When Ti_{Bi} in Bi2 O12 S3 (C2/c) (substitution level 1/4) is calculated with PBEsol, the net spin moment of the cell is 1 μB.
When Vac_{Pd}^{0} in F4 Pd1 Zn1 (I-4) (calculated in a cell of 24 atoms) is calculated with PBEsol (remark: doubtful), the net spin moment of the cell is 2 μB.
When Vac_{N}^{0} (3-fold site) in NaHCN2 (Pbcm) (calculated in a cell of 40 atoms) is calculated with r2SCAN, the net spin moment of the cell is 1 μB and the largest spin moment on one atom is 0.190 μB.
When Mn_{Nb} in rhombohedral perovskite KNbO3 (substitution level 1/7) is calculated with PBEsol (remark: doubtful), the net spin moment of the cell is 4.001 μB.
When Sb_{Si} in S1 Se3 Si2 (Cm) (8.33% Sb substitution) is calculated with LDA, the net spin moment of the cell is 1 μB and the largest spin moment on one atom is 0.264 μB.
When S_{F} in Cs2 Cu1 F6 K1 (Fm-3m) (substitution level 1/24) is calculated with r2SCAN, the net spin moment of the cell is 9 μB and the largest spin moment on one atom is 1.223 μB.
We ran r2SCAN+D3(BJ)-ATM on Vac_{O}^{0} (site 2 of 7) in Na2 O13 Ti6 (C2/m) (calculated in a cell of 42 atoms) and found that its net spin moment of the cell is 2 μB and its largest spin moment on one atom is 0.371 μB.
We ran GAM on Cd substituting for Ni in wolframite-type NiMoO4 (P2/c) (1 in 4) (remark: not the ground state) and found that its net spin moment of the cell is 6 μB and its largest spin moment on one atom is 1.520 μB.
We ran r2SCAN on Bi_{Si} in K1 La1 Se4 Si1 (P21) (substitution level 1/4) and found that its net spin moment of the cell is 1 μB and its largest spin moment on one atom is 0.249 μB.
When Pd_{Li} in Cr1 F6 Li2 (P42/mnm) (substitution level 1/8) is calculated with LDA+U, the net spin moment of the cell is 11 μB and the largest spin moment on one atom is 2.486 μB.
We ran PBEsol on N_{S} (site 3 of 5) in In2 Rb4 S5 (P-1) (10% N substitution) and found that its net spin moment of the cell is 1 μB and its largest spin moment on one atom is 0.704 μB.
When W substituting for Si in cubic CaSiO3 perovskite (Pm-3m) (1 in 8) is calculated with LDA, the net spin moment of the cell is 1.999 μB.